Computed values

An O atom (neighbours Zn at 1.94 Å (which has 3 O), Zn at 2.01 Å (4 O), Zn at 2.02 Å (4 O), Zn at 2.15 Å (4 O); 1.52 Å from the defect) at an O vacancy (charge +2; the missing O was bonded to 4 Zn; nearest metals Zn at 1.8 Å, Zn at 1.9 Å, Zn at 2.0 Å, Zn at 2.1 Å and Zn at 3.0 Å) in a-InZnO (In:Zn = 1:3) (spectral broadening 1 eV, measured ZnO peak used as the energy calibration standard) was studied in r2SCAN with half a core hole (remark: such values missed their lab check; a learned potential made the glass), where its photon energy at which the O K-edge absorption cross section first reaches 0.25 Mb equals 531.56 eV, its center of gravity of the O K-edge absorption from 528 to 548 eV equals 538.56 eV, its position of the 1st of 3 absorption peaks at the O K edge equals 533.6 eV, its O K-edge NEXAFS peak energy (2nd peak out of 3) equals 535.9 eV and its O K-edge XAS peak energy E_peak (3rd of 3) equals 542.8 eV. Within HSE06 ΔSCF on r2SCAN geometries, a complex of a Be atom occupying a Ga lattice site and a N-site vacancy in gallium(III) nitride (charge 0, atom: Ga with 3 N at 1.96 Å, 1.9 Å from the defect) (remark: such values missed their lab check, which had only other elements) is found to have a ΔBE(Ga 2p) vs. defect-free bulk of 0.16 eV. Within r2SCAN meta-GGA, interstitial Ru in trigonal tantalum hemicarbide (P3̄m1, trigonal) is found to have a partial charge on ruthenium from Bader analysis of -1.59 e. Within DD-RSH-CAM, interstitial O in Al8SbAs7 (F-43m) (an ordered alloy) (remark: a lower state may be missing; a further charge may be stable; this method missed its lab check) is found to have a q_min (lowest stable charge state) of -2 e.